Calculated properties

| Crystal | Space group | Theory | C44 [GPa] | ν (Hill average) | Longitudinal wave velocity of the polycrystalline aggregate [km s⁻¹] | Transverse elastic wave velocity in the polycrystal [km s⁻¹] | Debye temperature derived from elastic moduli [K] |
|---|---|---|---|---|---|---|---|
| Mg₂Cu₄S₃Se₃ | P3m1 | PET-MAD-S 1.6 (machine-learned potential) | 11.48 | 0.378 | 4.574 | 2.027 | 249.3 |